Crystal	Symmetry	System	Functional	Remark	Result
Ti2WRu	P4/mmm	Pd-on-Ru substitution, 25% Pd doping	HSE06 hybrid DFT	-	DOS within ~0.4 eV of EF 0.590 states/eV per atom
Ru2Ni3Al2Si3	Amm2	-	DFT (PBEsol)	-	DOS within ~0.4 eV of EF 0.315 states/eV per atom; G_Hill 70.38 GPa; polycrystalline Young's modulus (Hill) 190.5 GPa; highest phonon frequency at q = 0 for the cell used in the calculation 415.6 1/cm; polycrystalline Poisson's ratio ν (Hill average) 0.353; speed of sound (longitudinal, polycrystalline) 6.526 km/s
CrB-type NiB	-	S-on-B substitution, 1-in-12 replacement	DFT-LDA	-	DOS within ~0.4 eV of EF 0.414 states/eV per atom
Ba2ZnAl	R3m	Ge-on-Al substitution, 1-in-7 replacement	r²SCAN+D3(BJ)-ATM	-	DOS within ~0.4 eV of EF 0.923 states/eV per atom
Mg6Pd2Cu	P-3m1	-	HSE06 hybrid DFT	-	DOS within ~0.4 eV of EF 0.286 states/eV per atom
AlB2-type BaGa2	P6/mmm	-	HSE06 hybrid DFT	-	DOS within ~0.4 eV of EF 0.448 states/eV per atom
CsCl-type VRu	-	Hf-on-Ru substitution, 6.25% Hf doping	r2SCAN meta-GGA	-	DOS within ~0.4 eV of EF 1.378 states/eV per atom
Pt4Ni3Al2	C2/m	Pd substituting for Pt (next to 4 Al, 4 Ni and 4 Pt), 1 in 16	mBEEF	-	DOS within ~0.4 eV of EF 0.964 states/eV per atom
sudovikovite (PtSe2)	-	neutral N interstitial defect, supercell of 27 atoms	HSE06+D3(BJ)	-	DOS within ~0.4 eV of EF 0.160 states/eV per atom
Pt12Pd3Ga	P4/mmm	neutral Pd-on-Pt antisite (site 4 of 5), 32-atom cell	DFT (PBEsol)	-	DOS within ~0.4 eV of EF 1.256 states/eV per atom
Co2AlSi2	P-3m1	In-on-Si substitution, 1-in-18 replacement	DFT-LDA	-	DOS within ~0.4 eV of EF 0.374 states/eV per atom
TiMo2RuN4	P-3m1	O substituting for N (next to 3 Mo and 3 Ti), 1 in 16	HISS	doubtful: the cells may differ in a second way, such as a distortion that only some of them made, so their differences needn't come from the stated change	DOS within ~0.4 eV of EF 0.312 states/eV per atom
TaNb4Si3	C2/c	neutral Nb-on-Ta antisite defect, supercell of 32 atoms	r2SCAN meta-GGA	-	DOS within ~0.4 eV of EF 0.517 states/eV per atom
Nb2F5	Im-3m	neutral missing Nb atom, supercell of 42 atoms	DFT (PBEsol)	doubtful: the average over energy may be far from the value at the Fermi level itself, and can even change the other way	DOS within ~0.4 eV of EF 0.263 states/eV per atom
Nb5Ir7	Pmm2	neutral Ir vacancy (site 3 of 5), 24-atom cell	HSE06 hybrid DFT	-	DOS within ~0.4 eV of EF 0.664 states/eV per atom
Ba2Ru7O18	P-1	Au-on-Ru substitution (site 4 of 4), 1-in-7 replacement	DFT (PBEsol)	-	DOS within ~0.4 eV of EF 0.584 states/eV per atom; cell spin magnetic moment 0.000 μ_B; largest atomic spin magnetic moment 0.000 μ_B; spin polarisation near the Fermi level -0.40 %
MnFe2Pt2Ni5	C2/m	Co-on-Fe substitution, 1-in-6 replacement	HISS	doubtful: the cells may be in different spin or electronic states, so their differences needn't come from the stated change	DOS within ~0.4 eV of EF 0.240 states/eV per atom; spin polarisation near the Fermi level -27.76 %; cell spin magnetic moment 45.31 μ_B; largest atomic spin magnetic moment 4.020 μ_B
RuCu3Al6	P3m1	Sn-on-Al substitution (site 3 of 6), 1-in-24 replacement	SG4	-	DOS within ~0.4 eV of EF 0.215 states/eV per atom
LiRaAgAs2	I-4m2	S-on-As substitution, 1-in-10 replacement	r²SCAN+SOC	-	DOS within ~0.4 eV of EF 0.202 states/eV per atom
NbTi3Si3Ge	Pm	neutral missing Si atom (site 2 of 3), supercell of 32 atoms	r²SCAN+D3(BJ)	-	DOS within ~0.4 eV of EF 0.600 states/eV per atom
Sr2Au4Zn3Ga	P-4m2	neutral Zn-on-Au antisite defect (site 1 of 3), supercell of 30 atoms	DFT (PBEsol)	-	DOS within ~0.4 eV of EF 0.438 states/eV per atom
Ca2MnGaO5	Cm	N-on-O substitution (next to 1 Ga), 1-in-20 replacement	r²SCAN+rVV10	-	DOS within ~0.4 eV of EF 0.069 states/eV per atom; spin polarisation near the Fermi level 100 %; cell spin magnetic moment 15 μ_B; largest atomic spin magnetic moment 3.470 μ_B
InAlBAs3	Pm	-	DFT (PBEsol)	-	DOS within ~0.4 eV of EF 0.064 states/eV per atom
Ca2AgGa3Al4	P-4m2	-	optB88-vdW	-	DOS within ~0.4 eV of EF 0.284 states/eV per atom